Within one-shot HSE06 on r2SCAN+rVV10 orbitals and geometries, a freestanding Hf0.5Zr0.5O2 membrane with (001) faces and 6 cation layers, derived from the polar oIII polymorph (Pca2_1) (polar along c, alternating Hf/Zr cation planes, 26 Å² surface cell with 1 H2O added per face, faces named after the polarization direction as cut) (remark: not checked against measurements) is found to have a bulk energy of the parent phase with respect to monoclinic P21/c bulk of 66.7 meV per cation.

Within HSE06 on r2SCAN+rVV10 geometries, a free-standing (001) film of 6 cation layers cut from polar orthorhombic (Pca21) ZrO2 (polar axis c, with 2 × (O added as a peroxide) on each face per 27 Å² cell, faces named by its polarization as cut) (remark: not checked against measurements) is found to have a bulk energy of the parent phase with respect to monoclinic P21/c bulk of 62.7 meV per cation.